Q: What does r2SCAN meta-GGA give for RbScS₂O₈ (P3̄m1)?
A: The pressure derivative of the band gap is 9.8 meV/GPa, the calculated hydrostatic deformation potential of the gap (dE_g/dlnV) is -0.24 eV, the calculated volume deformation potential of the minimum direct band gap is -0.60 eV and the K is 24.6 GPa.

Q: What does r2SCAN meta-GGA give for Hf3Pt4Bi2Sb2 (I-42m)?
A: The pressure derivative of the band gap is 26.6 meV/GPa, the calculated hydrostatic deformation potential of the gap (dE_g/dlnV) is -3.20 eV, the calculated volume deformation potential of the minimum direct band gap is -5.12 eV and the K is 120 GPa.